Calculated properties

At the transition-state theory on optB88-vdW//r2SCAN+rVV10 level, the reaction O-[C3H9Si]* + MoF6 → O-MoF5* + [C3H9Si]F at a full inhibitor layer of (dimethylamino)trimethylsilane (bound by SiMe3(NMe2) + H* → SiC3H9* + C2H7N; 2.8 per nm²) on a-SiO$_2$ slab with 4.1 surface OH per nm² (1.45 nm² cell, gas at 10 Pa) (remark: not checked against measurements; one patch of a glass that a learned potential made; the slab has a lower form; with estimated vibrations) shows a log10 of the net rate per site in s⁻¹, ignoring competing reactions (250 °C) of -13.7, a log10 of the net rate per site in s⁻¹, ignoring competing reactions (400 °C) of -10.4 and a log10 of the net rate per site in s⁻¹, ignoring competing reactions (550 °C) of -8.3.
At the transition-state theory on r2SCAN+rVV10 level, the reaction N-[C4H8O]* + Ru(EtCp)2 → N-Ru(EtCp)* + [C4H8O]EtCp* (Ru(EtCp)2 = bis(ethylcyclopentadienyl)ruthenium) at a full inhibitor layer of butanal (bound by butanal → C4H8O*; 0.9 per nm²) on amorphous Si$_3$N$_4$ surface with 4.3 NH$_2$ nm⁻² and 4.3 NH nm⁻² (1.16 nm² cell, gas at 10 Pa) (remark: not checked against measurements; a structure isn't fully relaxed; from a constrained structure, not a true saddle; its edge-sharing tetrahedra may be unusually reactive; one patch of a glass that a learned potential made; the final products' energy is unknown; the slab has a lower form; with estimated vibrations) shows a log10 of the net rate per site in s⁻¹, ignoring competing reactions (150 °C) of -59.9, a log10 of the net rate per site in s⁻¹, ignoring competing reactions (250 °C) of -48.7 and a log10 of the net rate per site in s⁻¹, ignoring competing reactions (350 °C) of -41.1.